First-principles data

MoRu$_3$Co$_2$ [P-6m2] by SevenNet-0 (machine-learned potential) => Hill-averaged shear modulus G$_H$ 34.75 GPa, polycrystalline Young's modulus (Hill) 99.63 GPa, C$_{11}$ 319.3 GPa, C$_{12}$ 277.7 GPa, C$_{13}$ 174.7 GPa, C$_{33}$ 358.9 GPa
In$_3$Al$_3$Sb$_2$As$_4$ [P3m1], -3% (11-20) biaxial strain by PBEsol => softest optical mode frequency at q = 0 (negative if unstable) 26.68 1/cm
CsNaLiTaS$_4$ [I-4], P = 1 GPa by r2SCAN => volume change -3.737 %
In2AlGaN3As [Pm] by r2SCAN => ρ 5.904 g/cc, average distance from each atom to its closest neighbor 2.068 Å, unit cell dimension a 5.885 Å, lattice parameter b 3.399 Å, lattice constant c 6.241 Å, lattice angle β of the conventional cell 92.98 degrees